Calculated properties

## BeCu2Br4 (space group I-42m)
r²SCAN results
cell length a: 5.669 Å
c-axis lattice parameter: 10.37 Å

## Co1 Sc1 Zn1 Zr1 (space group F-43m), point defect Hf(Zr), 12.5% Hf
r²SCAN results
cell length a: 6.516 Å
average distance from the impurity site to the 8 nearest atoms: 2.802 Å
per-atom volume change ΔV/V0: 2.714 %

## Au1 Se4 Y5 (space group I4/m)
r²SCAN results
cell length a: 9.172 Å
c-axis lattice parameter: 5.829 Å

## Co1 In1 Mn2 (space group F-43m), point defect Pb(In), 1 in 8
PBEsol results
remark: doubtful
cell length a: 5.975 Å
average distance from the impurity site to the 8 nearest atoms: 2.610 Å
per-atom volume change ΔV/V0: 0.750 %

## Ge3 Si2 Sn2 (space group Cm), point defect Ga(Sn) (site 2 of 4), 1 in 12
r²SCAN results
cell length a: 7.159 Å
b-axis length: 4.132 Å
c-axis lattice parameter: 23.77 Å
average distance from the impurity site to the 4 nearest atoms: 2.430 Å
per-atom volume change ΔV/V0: -1.256 %

## TiRu2NiSi2 (space group P4mm)
r²SCAN results
cell length a: 2.895 Å
c-axis lattice parameter: 9.117 Å
calculated density: 7.928 g/cc
nearest-neighbor distance averaged over all atoms: 2.489 Å
mean separation ⟨d⟩ between silicon and its 14 closest neighbors: 2.682 Å

## In1 N3 Sc4 (space group P63/mmc), point defect Ta(Sc) (3-fold site), 1 in 24
r²SCAN results
cell length a: 3.222 Å
c-axis lattice parameter: 25.06 Å
average distance from the impurity site to the 3 nearest atoms: 2.095 Å
per-atom volume change ΔV/V0: -0.699 %

## Co1 In1 Rh1 Sc1 (space group F-43m), point defect Ga(In), 1 in 8
r²SCAN results
cell length a: 6.261 Å
average distance from the impurity site to the 8 nearest atoms: 2.642 Å
per-atom volume change ΔV/V0: -1.273 %

## As2 Ge1 Zn1 (space group P-4m2), point defect Bi(Ge), 1 in 8
r²SCAN results
cell length a: 4.033 Å
c-axis lattice parameter: 5.693 Å
average distance from the impurity site to the 4 nearest atoms: 2.767 Å
per-atom volume change ΔV/V0: 2.796 %

## Al2 Ti1 (space group C2/m), point defect Cd(Ti), 1 in 18
r²SCAN results
cell length a: 12.08 Å
b-axis length: 3.930 Å
c-axis lattice parameter: 4.001 Å
average distance from the impurity site to the 12 nearest atoms: 2.869 Å
per-atom volume change ΔV/V0: 0.761 %

## Pd5S2 (space group P-1), Cu substituting for Pd (10-fold site), 1 in 20
r²SCAN results
cell length a: 5.451 Å
b-axis length: 5.835 Å
c-axis lattice parameter: 7.362 Å
average distance from the impurity site to the 2 nearest atoms: 2.330 Å
per-atom volume change ΔV/V0: -0.695 %

## Mo4 Nb1 (space group I4/m), point defect Ta(Nb), 1 in 5
r²SCAN results
cell length a: 7.111 Å
c-axis lattice parameter: 3.174 Å
average distance from the impurity site to the 8 nearest atoms: 2.772 Å
per-atom volume change ΔV/V0: 0.023 %

## Co3 Ga1 Mn2 (space group P-3m1)
PBEsol results
cell length a: 3.976 Å
c-axis lattice parameter: 9.761 Å

## C1 N3 Nb3 Ti1 (space group Pm-3m)
r²SCAN results
cell length a: 4.393 Å

## Ba1 Bi2 In3 (space group C2/m)
r²SCAN results
cell length a: 17.14 Å
b-axis length: 5.735 Å
c-axis lattice parameter: 9.785 Å
calculated density: 7.452 g/cc
nearest-neighbor distance averaged over all atoms: 3.155 Å
interaxial angle β in the conventional cell: 123.5 deg

## Nb3 W1 (space group R-3m)
r²SCAN results
cell length a: 9.219 Å
c-axis lattice parameter: 2.829 Å
calculated density: 11.07 g/cc
nearest-neighbor distance averaged over all atoms: 2.823 Å
minimum atomic pair distance r_min: 2.823 Å

## S1 Se2 Te3 Zn6 (space group Cm), point defect As(Se) (site 2 of 2), 1 in 4
r²SCAN results
cell length a: 21.53 Å
b-axis length: 4.110 Å
c-axis lattice parameter: 7.195 Å
average distance from the impurity site to the 4 nearest atoms: 2.399 Å
per-atom volume change ΔV/V0: -0.642 %

## RuCoNi2Al4 (space group P4/mmm)
PBEsol results
cell length a: 5.707 Å
c-axis lattice parameter: 2.950 Å

## ScOF (space group Fddd), Ti substituting for Sc, 1 in 8
r²SCAN results
cell length a: 6.876 Å
b-axis length: 8.063 Å
c-axis lattice parameter: 9.936 Å
average distance from the impurity site to the 6 nearest atoms: 2.049 Å
per-atom volume change ΔV/V0: -1.092 %

## Pt1 Ru5 (space group P-62m), point defect Ir(Ru) (next to 3 Pt and 9 Ru), 1 in 30
r²SCAN results
cell length a: 4.707 Å
c-axis lattice parameter: 4.310 Å
average distance from the impurity site to the 12 nearest atoms: 2.697 Å
per-atom volume change ΔV/V0: 0.162 %

## Al1 Ga5 P4 Sb2 (space group Pmm2), point defect N(P) (next to 4 Ga), 1 in 8
r²SCAN results
cell length a: 3.959 Å
b-axis length: 11.90 Å
c-axis lattice parameter: 5.592 Å
average distance from the impurity site to the 4 nearest atoms: 2.042 Å
per-atom volume change ΔV/V0: -4.110 %

## Ga1 W3 (space group Pm-3n), point defect Pb(Ga), 1 in 8
r²SCAN results
cell length a: 4.999 Å
average distance from the impurity site to the 12 nearest atoms: 2.869 Å
per-atom volume change ΔV/V0: 1.624 %

## Mn1 N1 Ni2 Pt1 (space group P4/mmm), vanadium dopant on a Mn site, 1 in 8
r²SCAN results
cell length a: 3.805 Å
c-axis lattice parameter: 7.746 Å
average distance from the impurity site to the 2 nearest atoms: 1.944 Å
per-atom volume change ΔV/V0: -0.257 %

## Mg2 Pd3 Sn3 (space group P63/mcm), point defect Cd(Mg), 1 in 8
r²SCAN results
cell length a: 7.950 Å
c-axis lattice parameter: 5.755 Å
average distance from the impurity site to the 14 nearest atoms: 3.033 Å
per-atom volume change ΔV/V0: 0.259 %